At the scalar-relativistic PBE0 level, a single gas-phase pair of neutral Cs and Os atoms (lowest electronic state found, relative to the separate atoms) (remark: not checked against measurements) shows an interaction energy (0.4 Å apart) of 8788.8 eV, an interaction energy (0.45 Å apart) of 6105.6 eV, an interaction energy (0.5 Å apart) of 4395.8 eV, an interaction energy (0.6 Å apart) of 2440.8 eV, an interaction energy (0.7 Å apart) of 1408.7 eV and an interaction energy (0.8 Å apart) of 839.4 eV.
According to scalar-relativistic ωB97M-V, a single gas-phase pair of neutral S and Ti atoms (lowest electronic state found, relative to the separate atoms) (remark: not checked against measurements) has an interaction energy (1.6 Å apart) of 0.611 eV and an interaction energy (1.8 Å apart) of -3.148 eV.
According to scalar-relativistic CCSD(T), an isolated pair of neutral N and Si atoms (lowest electronic state found, relative to the separate atoms) (remark: not checked against measurements) has an interaction energy (0.1 Å apart) of 7483.9 eV, an interaction energy (0.125 Å apart) of 5257.4 eV, an interaction energy (0.2 Å apart) of 2360.7 eV, an interaction energy (0.25 Å apart) of 1542.3 eV, an interaction energy (0.3 Å apart) of 1040.3 eV and an interaction energy (0.35 Å apart) of 717.9 eV.
At the scalar-relativistic PBE0 level, a single gas-phase pair of neutral Be and Fe atoms (lowest electronic state found, relative to the separate atoms) (remark: not checked against measurements) shows an interaction energy (0.35 Å apart) of 617.9 eV, an interaction energy (0.4 Å apart) of 437.9 eV, an interaction energy (0.45 Å apart) of 320.8 eV, an interaction energy (0.5 Å apart) of 240.0 eV, an interaction energy (0.6 Å apart) of 136.7 eV and an interaction energy (0.7 Å apart) of 77.75 eV.
According to scalar-relativistic ωB97M-V, a single gas-phase pair of neutral Xe and Ir atoms (lowest electronic state found, relative to the separate atoms) (remark: not checked against measurements; lacks spin-orbit coupling, which matters here) has an interaction energy (2 Å apart) of 3.471 eV, an interaction energy (2.2 Å apart) of 0.950 eV, an interaction energy (2.4 Å apart) of 0.203 eV, an interaction energy (2.6 Å apart) of 0.179 eV and an interaction energy (2.8 Å apart) of 0.059 eV.
At the scalar-relativistic LDA level, a single gas-phase pair of neutral Fe and Ni atoms (lowest electronic state found, relative to the separate atoms) (remark: not checked against measurements) shows an interaction energy (0.6 Å apart) of 588.6 eV, an interaction energy (0.7 Å apart) of 322.8 eV, an interaction energy (0.8 Å apart) of 185.7 eV, an interaction energy (0.9 Å apart) of 108.3 eV, an interaction energy (1 Å apart) of 62.80 eV and an interaction energy (1.1 Å apart) of 35.59 eV.
According to scalar-relativistic MP2, a single gas-phase pair of neutral Ar and Kr atoms (lowest electronic state found, relative to the separate atoms) (remark: the same calculation in r2SCAN missed its lab check on noble gases' repulsion below 80 eV) has an interaction energy (2.6 Å apart) of 0.800 eV, an interaction energy (2.8 Å apart) of 0.369 eV, an interaction energy (3 Å apart) of 0.156 eV, an interaction energy (3.25 Å apart) of 0.040 eV and an interaction energy (3.5 Å apart) of -0.001 eV.
At the scalar-relativistic r²SCAN level, a single gas-phase pair of neutral P and Zn atoms (lowest electronic state found, relative to the separate atoms) (remark: not checked against measurements) shows an interaction energy (1.8 Å apart) of 0.984 eV, an interaction energy (2 Å apart) of -0.048 eV and an interaction energy (2.2 Å apart) of -0.465 eV.
At the scalar-relativistic r²SCAN level, an isolated pair of neutral K and Tc atoms (lowest electronic state found, relative to the separate atoms) (remark: not checked against measurements; r2SCAN's free Tc atom has a configuration that isn't the lowest in CCSD(T)) shows an interaction energy (2.6 Å apart) of -0.399 eV.
At the scalar-relativistic ωB97M-V level, a single gas-phase pair of neutral Ca and Ba atoms (lowest electronic state found, relative to the separate atoms) (remark: not checked against measurements) shows an interaction energy (1.3 Å apart) of 65.52 eV, an interaction energy (1.4 Å apart) of 47.52 eV, an interaction energy (1.5 Å apart) of 34.48 eV, an interaction energy (1.6 Å apart) of 25.28 eV, an interaction energy (1.8 Å apart) of 13.72 eV and an interaction energy (2 Å apart) of 7.546 eV.
According to scalar-relativistic Hartree-Fock, a single gas-phase pair of neutral In and Pb atoms (lowest electronic state found, relative to the separate atoms) (remark: not checked against measurements) has an interaction energy (0.9 Å apart) of 552.0 eV, an interaction energy (1 Å apart) of 355.2 eV and an interaction energy (1.1 Å apart) of 230.8 eV.
At the scalar-relativistic MP2 level, a single gas-phase pair of neutral Ar and Lu atoms (lowest electronic state found, relative to the separate atoms) (remark: not checked against measurements) shows an interaction energy (1.6 Å apart) of 14.33 eV, an interaction energy (1.8 Å apart) of 7.064 eV, an interaction energy (2 Å apart) of 3.526 eV, an interaction energy (2.2 Å apart) of 1.875 eV, an interaction energy (2.4 Å apart) of 1.102 eV and an interaction energy (2.6 Å apart) of 0.648 eV.
According to scalar-relativistic CCSD(T), a single gas-phase pair of neutral Si and W atoms (lowest electronic state found, relative to the separate atoms) (remark: not checked against measurements) has an interaction energy (0.25 Å apart) of 9694.0 eV, an interaction energy (0.3 Å apart) of 6162.3 eV, an interaction energy (0.6 Å apart) of 804.9 eV, an interaction energy (0.7 Å apart) of 473.6 eV and an interaction energy (0.8 Å apart) of 294.4 eV.
According to scalar-relativistic ωB97M-V, a single gas-phase pair of neutral In and Ta atoms (lowest electronic state found, relative to the separate atoms) (remark: not checked against measurements; lacks spin-orbit coupling, which matters here) has an interaction energy (1.8 Å apart) of 10.08 eV, an interaction energy (2 Å apart) of 3.955 eV, an interaction energy (2.2 Å apart) of 0.991 eV, an interaction energy (2.4 Å apart) of -0.594 eV and an interaction energy (2.6 Å apart) of -1.227 eV.
According to scalar-relativistic ωB97M-V, a single gas-phase pair of neutral C and Cl atoms (lowest electronic state found, relative to the separate atoms) (remark: not checked against measurements) has an interaction energy (1.4 Å apart) of -3.068 eV.
According to scalar-relativistic CCSD(T), a single gas-phase pair of neutral Cu and Ge atoms (lowest electronic state found, relative to the separate atoms) (remark: not checked against measurements) has an interaction energy (0.9 Å apart) of 166.4 eV, an interaction energy (1 Å apart) of 97.10 eV, an interaction energy (1.1 Å apart) of 57.77 eV, an interaction energy (1.2 Å apart) of 34.91 eV, an interaction energy (1.3 Å apart) of 21.14 eV and an interaction energy (1.4 Å apart) of 12.61 eV.
According to scalar-relativistic MP2, a single gas-phase pair of neutral Al and P atoms (lowest electronic state found, relative to the separate atoms) (remark: not checked against measurements) has an interaction energy (0.125 Å apart) of 9980.7 eV, an interaction energy (0.15 Å apart) of 7343.7 eV, an interaction energy (0.2 Å apart) of 4301.2 eV, an interaction energy (0.25 Å apart) of 2702.6 eV, an interaction energy (0.3 Å apart) of 1806.2 eV and an interaction energy (0.35 Å apart) of 1277.4 eV.
At the scalar-relativistic PBE0 level, a single gas-phase pair of neutral H and Ir atoms (lowest electronic state found, relative to the separate atoms) (remark: not checked against measurements) shows an interaction energy (0.07 Å apart) of 8346.3 eV, an interaction energy (0.1 Å apart) of 4749.9 eV, an interaction energy (0.125 Å apart) of 3247.7 eV, an interaction energy (0.15 Å apart) of 2320.8 eV, an interaction energy (0.2 Å apart) of 1287.4 eV and an interaction energy (0.25 Å apart) of 783.1 eV.
According to scalar-relativistic LDA, an isolated pair of neutral Fe and Ir atoms (lowest electronic state found, relative to the separate atoms) (remark: not checked against measurements) has an interaction energy (0.3 Å apart) of 10897.1 eV, an interaction energy (0.35 Å apart) of 7203.4 eV, an interaction energy (0.4 Å apart) of 4868.9 eV, an interaction energy (0.45 Å apart) of 3400.1 eV, an interaction energy (0.5 Å apart) of 2440.6 eV and an interaction energy (0.6 Å apart) of 1312.4 eV.
According to scalar-relativistic Hartree-Fock, a single gas-phase pair of neutral C and Cu atoms (lowest electronic state found, relative to the separate atoms) (remark: not checked against measurements) has an interaction energy (0.125 Å apart) of 8462.8 eV, an interaction energy (0.15 Å apart) of 6128.6 eV, an interaction energy (0.2 Å apart) of 3473.9 eV, an interaction energy (0.25 Å apart) of 2136.2 eV, an interaction energy (0.3 Å apart) of 1408.1 eV and an interaction energy (0.35 Å apart) of 980.2 eV.
At the scalar-relativistic MP2 level, a single gas-phase pair of neutral S and Ru atoms (lowest electronic state found, relative to the separate atoms) (remark: not checked against measurements; less sure, as one determinant describes the pair poorly) shows an interaction energy (0.8 Å apart) of 279.0 eV.
At the scalar-relativistic LDA level, a single gas-phase pair of neutral As and Sb atoms (lowest electronic state found, relative to the separate atoms) (remark: not checked against measurements) shows an interaction energy (1.3 Å apart) of 47.78 eV, an interaction energy (1.4 Å apart) of 30.00 eV, an interaction energy (1.5 Å apart) of 17.96 eV, an interaction energy (1.6 Å apart) of 9.762 eV, an interaction energy (1.8 Å apart) of 0.492 eV and an interaction energy (2 Å apart) of -3.385 eV.
According to scalar-relativistic PBE0, an isolated pair of neutral Ag and La atoms (lowest electronic state found, relative to the separate atoms) (remark: not checked against measurements) has an interaction energy (0.8 Å apart) of 707.1 eV, an interaction energy (0.9 Å apart) of 440.1 eV, an interaction energy (1 Å apart) of 272.4 eV, an interaction energy (1.1 Å apart) of 169.9 eV, an interaction energy (1.2 Å apart) of 107.6 eV and an interaction energy (1.3 Å apart) of 69.20 eV.
At the scalar-relativistic Hartree-Fock level, a single gas-phase pair of neutral Sb and Hf atoms (lowest electronic state found, relative to the separate atoms) (remark: not checked against measurements) shows an interaction energy (0.9 Å apart) of 447.9 eV and an interaction energy (1 Å apart) of 287.2 eV.